Simulation summary

## wurtzite CdS [P63mc], Sb on Cd's site, with the pure elements as reservoirs
r2SCAN+rVV10 with HSE06 band edges results
remark: not checked against measurements
formation energy with Fermi level in mid gap: 1.92 eV
most stable charge with Fermi level in mid gap: 1 e